Computed values

- aqueous-phase [Si(OH)<sub>4</sub>], T-4 geometry, singlet spin state: ωB97M-V/SMD//B3LYP-D4 with no outer waters Si partial atomic charge (IAO) 1.97 e, average IAO charge per hydroxide ligand -0.49 e, max q<sub>IAO</sub>(H) 0.426 e
- [Si(C<sub>4</sub>H<sub>3</sub>O<sub>5</sub>)(OH)<sub>3</sub>]2− in water, tetrahedral, singlet, ligand bound by 1 alcohol O; ligand, in any protonation state: L-malate: ωB97M-V/SMD//B3LYP-D4 with no outer waters Si partial atomic charge (IAO) 1.92 e, intrinsic atomic orbital charge on the L-malate ligand -2.31 e, average IAO charge per hydroxide ligand -0.54 e, max q<sub>IAO</sub>(H) 0.416 e